Computed values

| compound | system | functional | remark | segregation energy relative to a substitutional site in bulk Cu (negative = favorable segregation) [eV] |
|---|---|---|---|---|
| Ag at the Σ13 (431)[-111] symmetric tilt grain boundary in fcc Cu | substituting for Cu 1.6 Å from the boundary plane, one solute atom per 0.98 nm² | r²SCAN | this method missed its lab check | -0.46 |